[rev-vdW-DF2] clean NiAl(110) surface, ordered monolayer of the alkyne C20H38 (R-C≡CH → RCC* + ½ H2, R = octadecyl), areal density 4.33 nm⁻², 1-molecule supercell (remark: this kind of calculation missed its lab check; such tilts were far too large): off-normal tilt of the molecular chains = 37 deg
[rev-vdW-DF2] clean Pt(111), ordered monolayer of the amine C4H11N (R-NH2 → RNH2*, R = butyl), areal density 5 nm⁻², 1-molecule supercell (remark: this kind of calculation missed its lab check; such tilts were far too large): off-normal tilt of the molecular chains = 33 deg
[rev-vdW-DF2] clean Cu(100), ordered monolayer of the alcohol C4H10O (R-OH → RO* + ½ H2, R = butyl), areal density 3.94 nm⁻², 1-molecule supercell (remark: this kind of calculation missed its lab check; such tilts were far too large): off-normal tilt of the molecular chains = 57 deg
[rev-vdW-DF2] H-capped diamond(111), each top C atom bonded to exactly one H, ordered monolayer of the alkene C14H28 (C-H* + R-CH=CH2 → C-CH2CH2R*, R = dodecyl), areal density 4.56 nm⁻², 1-molecule supercell (remark: this kind of calculation missed its lab check; such tilts were far too large): off-normal tilt of the molecular chains = 38 deg
[rev-vdW-DF2] clean Ag(111), ordered monolayer of the carboxylic acid C7H5F9O2 (R-COOH → RCOO* + ½ H2, R = 1H,1H,2H,2H-perfluorohexyl), areal density 2.78 nm⁻², 1-molecule supercell (remark: this kind of calculation missed its lab check; such tilts were far too large): off-normal tilt of the molecular chains = 54 deg
[rev-vdW-DF2] bare Re(0001), ordered monolayer of the phosphonic acid C10H6F17O3P (R-PO(OH)2 → RPO3H* + ½ H2, R = 1H,1H,2H,2H-perfluorodecyl), 3.81 molecules per nm², 1 per cell (remark: this kind of calculation missed its lab check; such tilts were far too large): off-normal tilt of the molecular chains = 33 deg
[rev-vdW-DF2] clean W(110), ordered monolayer of the carboxylic acid C7H5F9O2 (R-COOH → RCOO* + ½ H2, R = 1H,1H,2H,2H-perfluorohexyl), areal density 2.83 nm⁻², 1-molecule supercell (remark: this kind of calculation missed its lab check; such tilts were far too large; a carboxylate has bent over, and binds through its carbon too): off-normal tilt of the molecular chains = 53 deg
[rev-vdW-DF2] bare rutile SnO2(110), ordered monolayer of the carboxylic acid C7H6O2 (R-COOH → RCOO* + H*, R = phenyl, H* on a surface anion), 2.33 molecules per nm², 1 per cell (remark: this kind of calculation missed its lab check; sensitive to the slab's thickness; such tilts were far too large): off-normal tilt of the molecular chains = 16 deg